Simulation summary

[scalar-relativistic Hartree-Fock] isolated Rh⁰–Rh⁰ atom pair, lowest electronic state found, head-on collision, by centre-of-mass energy (remark: not checked against measurements): distance of closest approach at 3 eV = 2.035 Å, distance of closest approach at 10 eV = 1.686 Å, distance of closest approach at 30 eV = 1.408 Å, distance of closest approach at 100 eV = 1.138 Å, distance of closest approach at 300 eV = 0.915 Å, distance of closest approach at 1000 eV = 0.694 Å
[r2SCAN+rVV10] dimerized (100) surface of Si0.5Ge0.5 with (2×1) periodicity and one hydrogen atom adsorbed on each dimer atom, O atom (in O3Ru; bonded to Ru; one of 2 alike) of reacted RuO4 (split into O3Ru (on Ge and Si) and O (on Si)), coverage 0.82 per nm² (remark: one random arrangement of the alloy; other products may be lower): d(O–Ru) = 1.68 Å, vertical distance above the highest heavy atom of the adsorbate-free surface = 0.5 Å
[optB88-vdW//PBE0-D3(BJ)] gas-phase reaction AlH2(acac) → AlH(CH3C(O)CHC(CH2)O) + H2, acac: acetylacetonate (remark: the same calculation in ωB97M-V missed its lab check): reaction enthalpy at 298 K = 106.0 kJ/mol
[GGA-PBEsol] cation-codoped polar orthorhombic ZrO2 containing La (6.25% of cation sites) and Ta (6.25% of cation sites), (001) film at +2% biaxial strain, one quasi-random Zr28La2Ta2O64 cell, single domain, axis 1 the long one and 3 along the polarization as counted from fluorite (remark: not checked against measurements): C11 = 197 GPa, C22 = 327 GPa, C33 = 315 GPa, C23 = 104 GPa, C13 = 60 GPa, C12 = 59 GPa
[r²SCAN] NiAl (Pm-3m), Pt on Ni's site (remark: not checked against measurements): formation energy above that of the most favorable Pt site, at the Ni-rich extreme where the formation energy of a native defect falls to zero = 0.00 eV, formation energy above that of the most favorable Pt site, at the Al-rich extreme where the formation energy of a native defect falls to zero = 0.00 eV, relative formation energy of Pt (most stable site = 0) at chemical potentials midway between the two limits = 0.00 eV
[r2SCAN+rVV10] a-SiO2 surface at a coverage of 4.1 OH/nm², gain peak (mostly the wag of CH2 bonded to C and Si) in the infrared difference spectrum (after less before, reacting groups only, field normal to the surface, 20 cm-1 line width) of the step O-H* + Si(nPr)Cl3 → O-Si(nPr)Cl2* + HCl, 1.5 nm² cell (remark: such values missed their lab check in r2SCAN+rVV10; one small patch, and a learned potential made the glass; the product may have lower forms): wave number (harmonic) = 1223 cm-1
[r2SCAN+rVV10] unpassivated, adsorbate-free Si(001) surface, 2×1, reaction GeH4(g) → GeH3* + H* (dissociative adsorption) at neighbouring atoms of two dimers in one row (bare Si and bare Si), 2.36 nm² cell: ZPE contribution to the surface reaction barrier E_a, referenced to the adsorbed reactant = -0.11 eV, ZPE contribution to the saddle-point energy relative to the separated reactants = -0.08 eV, change in zero-point energy on adsorption, before reaction = 0.03 eV
[r²SCAN] MoSi2 (I4/mmm), free-standing 0.68 nm thick (110) film, 3 atomic layers, with 5.6 O atoms/nm² adsorbed in an ordered layer on the top face, 300 K, current along [1-10] (remark: not checked against measurements): width-normalised ballistic conductance for a chemical potential shift of -0.2 eV = 2.93 G₀/nm, width-normalised ballistic conductance for a chemical potential shift of -0.1 eV = 2.87 G₀/nm, width-normalised ballistic conductance for a chemical potential shift of +0.1 eV = 3.75 G₀/nm, width-normalised ballistic conductance for a chemical potential shift of +0.2 eV = 3.90 G₀/nm
[RPBE//rev-vdW-DF2] SiH4 on Ni/Si-terminated NiSi(111) with preadsorbed acac (1.9 nm⁻²), 1.54 nm² cell, acac: acetylacetonate (remark: the same calculation in rev-vdW-DF2 missed its lab check on clean surfaces; the clean surface's cell may differ in width): change in adsorbate binding energy from the clean surface (positive = weakened, negative = strengthened) = 0.07 eV
[DFT-LDA] 3R-stacked bilayer MoS2 (AbA BcB), under a vertical pressure of 8 GPa, sites lettered from the bottom, anions in capitals (remark: not checked against measurements): vertical distance between the nearest atomic planes of adjacent layers = 2.446 Å, electrostatic potential difference (vacuum above minus vacuum below) = -167.1 mV, interlayer shear mode frequency in the rigid-layer approximation = 46.3 cm-1, rigid-layer breathing mode frequency = 75.9 cm-1, energy difference between the two topmost valence bands at K = 200 meV, ΔV (electrostatic potential averaged over atomic sites, top layer − bottom layer) = -161.8 mV
[r2SCAN+rVV10] polar orthorhombic (Pca21) ZrO2 with Mo on 6.25% of the cation sites and compensating vacancies on 3.12% of the cation sites, stress-free, one quasi-random Zr29Mo2O64 cell, uniform polarization reversal through the tetragonal structure (remark: this method missed its lab check; real films switch at far lower fields): intrinsic coercive field from the maximum slope of the switching path, forward = 9.5 MV/cm, intrinsic switching field from the maximum slope of the energy path, backward = 7.4 MV/cm
[rev-vdW-DF2] Al(N(CH3)2)2F adsorbed on the Al-terminated γ-TiAl(110) surface (remark: this method missed its lab check on binding energies): adsorption free energy in the harmonic approximation at 200 °C and 10 Pa = -1.33 eV, adsorption free energy in the harmonic approximation at 300 °C and 10 Pa = -1.01 eV, adsorption free energy in the harmonic approximation at 400 °C and 10 Pa = -0.70 eV